First-principles data

Q: What does HSE give for a nearest-neighbor Li_{Al}–H_{i} pair in wurtzite AlN (P6_3mc) (charge +1, spin 1, about Cs symmetry, nucleus: Li with 4 N at 1.90 to 2.16 Å, 1 H at 1.91 Å and 3 Al at 2.50 to 2.54 Å, part of the defect, 2.03 Å from the atom with the most spin) (remark: the ground state is unsure)?
A: The a_iso(⁷Li) is 12.3 MHz, the ⁷Li dipolar hyperfine coupling T (A∥ = a_iso + 2T) is 2.45 MHz, the C_Q(⁷Li) is 0.28 MHz, the EFG asymmetry parameter η is 0.65, the atomic spin population (Voronoi partitioning) is 0.085 electrons and the l = 0 projected spin population in the atom's PAW sphere is 0.002 electrons.

Task: estimate the HSE result for Lu on Hf's site next to interstitial Li in monoclinic HfO2 (P21/c) (charge +1, spin 1/2, about C1 symmetry, nucleus: Li with 5 O at 1.80 to 2.31 Å, 2 Hf at 2.48 to 2.75 Å and 1 Lu at 2.60 Å, part of the defect, 3.43 Å from the atom with the most spin).
Answer: a_iso(⁷Li) -0.42 MHz, ⁷Li dipolar hyperfine coupling T (A∥ = a_iso + 2T) 0.60 MHz, C_Q(⁷Li) 0.29 MHz, EFG asymmetry parameter η 0.19 and atomic spin population (Voronoi partitioning) 0.000 electrons

Q: What does PBEsol on HSE06 geometries give for Fe on Ga's site next to Li on Ga's site in wurtzite GaN (P63mc) (charge -1, spin 3, about Cs symmetry, nucleus: Li with 3 N at 1.96 to 2.00 Å, part of the defect, 3.21 Å from the atom with the most spin) (remark: a state with opposed spins is lower; not HSE06's ground state; not a gapped ground state in this method)?
A: The a_iso(⁷Li) is 0.56 MHz, the ⁷Li dipolar hyperfine coupling T (A∥ = a_iso + 2T) is -0.57 MHz, the C_Q(⁷Li) is -0.28 MHz and the atomic spin population (Voronoi partitioning) is 0.036 electrons.

Q: What does HSE give for a nearest-neighbor Li_{Zn}–Na_{Zn} pair in B4 ZnO (charge -1, spin 1/2, about C1 symmetry, nucleus: Li with 4 O at 1.92 to 2.04 Å, part of the defect, 2.04 Å from the atom with the most spin)?
A: The a_iso(⁷Li) is -3.38 MHz, the ⁷Li dipolar hyperfine coupling T (A∥ = a_iso + 2T) is 2.73 MHz, the C_Q(⁷Li) is -0.19 MHz, the atomic spin population (Voronoi partitioning) is -0.003 electrons and the atomic p spin population ρ_p (PAW sphere) is -0.001 electrons.